Calculated properties

[r²SCAN+rVV10] O2 adsorption complex on clean Ru(0001), coverage 0.99 per nm², reacted: split into 2 × O (on Ru), 1 O-O bond opened (remark: this method missed its lab check; other products may be lower): reactive adsorption energy from the gas (negative if exothermic) = -6.03 eV
[RPBE-D3//r²SCAN+rVV10] methyl alcohol adsorbed on a bare (10-10)-oriented GaN substrate, coverage 1.01 per nm², reacted: split into CH3O (on Ga) and H (on N), 1 O-H bond opened (remark: not checked against measurements; other products may be lower): reactive adsorption energy from the gas (negative if exothermic) = -2.10 eV
[ωB97M-V//r²SCAN+rVV10] CF2 on Ge(100)-(2×1) with each dimer atom capped by a single H, coverage 0.78 per nm², reacted: CHF2 (with H from the surface, on Ge) (remark: not checked against measurements; other products may be lower): reactive adsorption energy from the gas (negative if exothermic) = -2.49 eV
[r²SCAN+rVV10] AlMe3 adsorbed on fluorinated anatase TiO2(001), with 4.7 terminal F per nm², coverage 0.78 per nm², reacted: split into AlCH3 (on F and O) and C2H6 (unbound), 2 Al-C bonds opened and 1 C-C bond formed (remark: not checked against measurements; electrons probably enter the slab's conduction band, so it's sensitive to the cell and method; the real surface's reconstruction is left out; counts from the monomer, though the vapour can be largely dimers; other products may be lower): reactive adsorption energy from the gas (negative if exothermic) = -3.07 eV
[ωB97M-V//r²SCAN+rVV10] C2F4 on α-cristobalite SiO2(101) with 4.9 single silanols per nm², coverage 0.61 per nm², reacted: C2HOF4 (with OH from the surface, on Si) (remark: the same calculation in r2SCAN+rVV10 missed its lab check; other products may be lower): reactive adsorption energy from the gas (negative if exothermic) = -0.77 eV
[rev-vdW-DF2//r²SCAN+rVV10] acetylacetone (enol) adsorbed on bare bixbyite In2O3(111), coverage 0.56 per nm², reacted: split into C5H7O2 (on In) and H (on O), 1 O-H bond opened (remark: other products may be lower): reactive adsorption energy from the gas (negative if exothermic) = -2.08 eV
[r²SCAN+rVV10] SiMe3F adsorbed on hydroxylated monoclinic HfO2(-111), with 2.3 terminal OH and 2.3 bridging OH per nm², coverage 0.76 per nm², reacted: split into SiC3H9 (on O) and F (on Hf), 1 Si-F bond opened (remark: not checked against measurements; other products may be lower): reactive adsorption energy from the gas (negative if exothermic) = -1.51 eV
[rev-vdW-DF2//r²SCAN+rVV10] AlEt3 adsorbed on β-Si3N4(0001) with 6.0 F and 6.0 NH per nm², coverage 0.67 per nm², reacted: split into AlC4H10F (with F from the surface, on F) and C2H5 (on Si), 1 Al-C bond opened (remark: not checked against measurements; counts from the monomer, though the vapour can be largely dimers; other products may be lower): reactive adsorption energy from the gas (negative if exothermic) = -1.19 eV
[rev-vdW-DF2//r²SCAN+rVV10] SiCl4 adsorbed on fluorinated α-Al2O3(1-102), with 8.2 terminal F and 8.2 bridging F per nm², coverage 0.82 per nm², reacted: split into SiCl3 (on F) and Cl (on Al), 1 Si-Cl bond opened (remark: not checked against measurements; the surface is metastable, as it has a lower form; other products may be lower): reactive adsorption energy from the gas (negative if exothermic) = -1.59 eV
[vdW-DF2] WF6 adsorbed on bare W(110), coverage 0.88 per nm², reacted: split into WF5 (on W) and F (on W), 1 W-F bond opened (remark: the same calculation in r2SCAN+rVV10 missed its lab check; other products may be lower): reactive adsorption energy from the gas (negative if exothermic) = -2.54 eV
[rev-vdW-DF2//r²SCAN+rVV10] OH adsorbed on hydroxylated wurtzite ZnO(10-10), with 3.0 terminal OH, 3.0 bridging OH and 3.0 H2O per nm², coverage 0.75 per nm², reacted: OH2 (with H from the surface, unbound) (remark: not checked against measurements; other products may be lower): reactive adsorption energy from the gas (negative if exothermic) = -1.20 eV
[HSE06-D3//r²SCAN+rVV10] COS/Si(100)-(2×1) with OH and H on opposite ends of each dimer and every OH on the same side of the row, coverage 0.85 per nm², reacted: its O on 1 Si, its C on 1 Si, inserted into a surface bond, and in the surface 1 Si-Si bond opened (remark: not checked against measurements; other products may be lower): reactive adsorption energy from the gas (negative if exothermic) = -0.65 eV